{"formula": "CsSnMoF6", "sg": "No. 74", "xc": "r2SCAN+U", "cell volume per atom [Å3/atom]": 19.1}
{"formula": "SrGa2S4", "sg": "No. 66", "xc": "r²SCAN", "EFG tensor eigenvalue Vzz for Sr [×10²¹ V/m²]": 3.14, "Sr-site field-gradient asymmetry parameter": 0.44, "Sr quadrupolar coupling magnitude [MHz]": 23.2, "highest zero-field quadrupole resonance frequency of the Sr nuclei [MHz]": 3.80, "EFG tensor eigenvalue Vzz for Ga [×10²¹ V/m²]": -3.34, "Ga-site field-gradient asymmetry parameter": 0.38}
{"formula": "C8H20Br4N2Pb", "sg": "No. 14", "xc": "r2SCAN + spin-orbit coupling", "SOC-induced valence-band spin splitting [meV]": 0.00, "valence-band spin-splitting coefficient α [eV Å]": 0.00, "conduction-band spin splitting [meV]": 0.00, "SOC-induced spin-splitting parameter α (conduction band) [eV Å]": 0.00}
{"formula": "V2FeRu", "sg": "No. 123", "xc": "r²SCAN", "partial DOS of V 3d states at EF per eV and V atom": 1.34, "partial DOS of Fe 3d states at EF per eV and Fe atom": 0.55, "partial DOS of Ru 4d states at EF per eV and Ru atom": 0.43}
{"formula": "Ti3Pd4Sn", "sg": "No. 51", "xc": "r²SCAN", "number of electrons in occupied 5p states per Sn atom": 3.1, "barycentre of the filled part of the Sn 5p band referenced to the Fermi energy [eV]": -3.85}
{"formula": "La5ZnSi3", "sg": "No. 189", "xc": "r²SCAN", "cell volume per atom [Å3/atom]": 27.6}
{"formula": "Mg2Co3CrS8", "sg": "No. 166", "xc": "r²SCAN", "C11 [GPa]": 169, "C12 [GPa]": 68.6, "C13 [GPa]": 63.3, "C33 [GPa]": 172, "C44 [GPa]": 34.8, "C14 [GPa]": 13.5}
{"formula": "CaPdAs", "sg": "No. 187", "xc": "r²SCAN", "interband contribution to ε2 at 0.5 eV": 0.17, "interband contribution to ε2 at 0.75 eV": 12, "interband contribution to ε2 at 1 eV": 19, "interband contribution to ε2 at 1.25 eV": 2.5, "interband contribution to ε2 at 1.5 eV": 0.46, "interband contribution to ε2 at 2 eV": 5.9}
{"formula": "Mg2WCo5B2", "sg": "No. 127", "xc": "r²SCAN", "number of electrons in occupied 5d states per W atom": 5.0, "barycentre of the filled part of the W 5d band referenced to the Fermi energy [eV]": -3.15, "number of electrons in occupied 3d states per Co atom": 7.9, "barycentre of the filled part of the Co 3d band referenced to the Fermi energy [eV]": -2.04, "number of electrons in occupied 2p states per B atom": 2.9, "barycentre of the filled part of the B 2p band referenced to the Fermi energy [eV]": -4.30}
{"formula": "Y3Rh2", "sg": "No. 140", "xc": "r²SCAN", "heat of formation [eV/atom]": -0.75}
{"formula": "TlCuPaS4", "sg": "No. 11", "xc": "HSE06", "calculated Eg [eV]": 0.00}
{"formula": "NaY2BiO6", "sg": "No. 146", "xc": "r²SCAN", "distance to the convex hull [meV per atom]": 62, "cohesive energy Ec [eV/atom]": 5.41, "D_calc [g cm⁻³]": 5.83, "ΔHf (incl. SOC) [eV/atom]": -2.498}
{"formula": "Y2Ni2Ir2P3", "sg": "No. 119", "xc": "r²SCAN", "interband contribution to ε2 at 0.5 eV": 31, "interband contribution to ε2 at 0.75 eV": 25, "interband contribution to ε2 at 1 eV": 20, "interband contribution to ε2 at 1.25 eV": 21, "interband contribution to ε2 at 1.5 eV": 17, "interband contribution to ε2 at 2 eV": 18}
{"formula": "Cu2Sn", "sg": "No. 129", "xc": "r²SCAN", "unscreened plasma energy of the conduction electrons [eV]": 8.24, "smallest principal value of unscreened ħω_p [eV]": 7.61, "lowest bulk plasmon energy [eV]": 14.64, "plasmonic FOM (−Re ε/Im ε) at 633 nm": 1.2, "αs (opaque sample) [%]": 23, "T_lum (film thickness 10 nm) [%]": 30}
{"formula": "Ba2Ag5Au12", "sg": "No. 166", "xc": "r²SCAN", "EFG tensor eigenvalue Vzz for Ba [×10²¹ V/m²]": 7.50, "Ba-site field-gradient asymmetry parameter": 0.00, "Ba quadrupolar coupling magnitude [MHz]": 42.8, "highest zero-field quadrupole resonance frequency of the Ba nuclei [MHz]": 21.4}
{"formula": "TlHgGaCl4", "sg": "C2/m", "xc": "r2SCAN+rVV10", "number of electrons in occupied 6s states per Tl atom": 2.0, "centre of gravity of the occupied Tl 6s states with respect to the top of the valence band [eV]": -3.76, "number of electrons in occupied 6p states per Tl atom": 0.7, "number of electrons in occupied 5d states per Hg atom": 10, "centre of gravity of the occupied Hg 5d states with respect to the top of the valence band [eV]": -4.44, "number of electrons in occupied 4s states per Ga atom": 0.9}
{"formula": "TiRuIrIn", "sg": "No. 216", "xc": "r²SCAN", "electronic DOS at the Fermi energy [per eV per atom]": 0.062}
{"formula": "NaLa2CuS4", "sg": "No. 63", "xc": "r2SCAN+rVV10", "EFG tensor eigenvalue Vzz for Na [×10²¹ V/m²]": 0.29, "Na-site field-gradient asymmetry parameter": 0.55, "Na quadrupolar coupling magnitude [MHz]": 0.724, "highest zero-field quadrupole resonance frequency of the Na nuclei [MHz]": 0.380, "EFG tensor eigenvalue Vzz for La [×10²¹ V/m²]": -1.50, "La-site field-gradient asymmetry parameter": 0.83}
{"formula": "Zr3TiIn", "sg": "No. 63", "xc": "r²SCAN", "interband contribution to ε2 at 0.5 eV": 78, "interband contribution to ε2 at 0.75 eV": 57, "interband contribution to ε2 at 1 eV": 43, "interband contribution to ε2 at 1.25 eV": 37, "interband contribution to ε2 at 1.5 eV": 33, "interband contribution to ε2 at 2 eV": 21}
{"formula": "HgMnAl4Se8", "sg": "No. 81", "xc": "r2SCAN+rVV10", "in-plane electron effective mass m*ab [m₀]": 0.22, "electron effective mass along the c axis [m₀]": 0.33}
{"formula": "CdAl2Se4", "sg": "Fd-3m", "xc": "r²SCAN", "mean Bader effective charge QB of Cd [e]": 0.81, "mean Bader effective charge QB of Al [e]": 2.23, "mean Bader effective charge QB of Se [e]": -1.32}
{"formula": "Hf4In5Al2", "sg": "No. 10", "xc": "r²SCAN", "interband contribution to ε2 at 3 eV": 19, "interband contribution to ε2 at 5 eV": 11}
{"formula": "La2Zn3GaAl4", "sg": "P-4m2", "xc": "r²SCAN", "number of electrons in occupied 4s states per Ga atom": 1.0, "barycentre of the filled part of the Ga 4s band referenced to the Fermi energy [eV]": -7.13, "number of electrons in occupied 4p states per Ga atom": 2.4, "barycentre of the filled part of the Ga 4p band referenced to the Fermi energy [eV]": -3.43, "number of electrons in occupied 3p states per Al atom": 2.5, "barycentre of the filled part of the Al 3p band referenced to the Fermi energy [eV]": -2.98}
{"formula": "Ba3Zn3In2", "sg": "No. 63", "xc": "r²SCAN", "number of electrons in occupied 5p states per Ba atom": 6.0, "barycentre of the filled part of the Ba 5p band referenced to the Fermi energy [eV]": -14.03, "number of electrons in occupied 3d states per Zn atom": 10, "barycentre of the filled part of the Zn 3d band referenced to the Fermi energy [eV]": -7.18, "number of electrons in occupied 5s states per In atom": 1.7, "barycentre of the filled part of the In 5s band referenced to the Fermi energy [eV]": -5.16}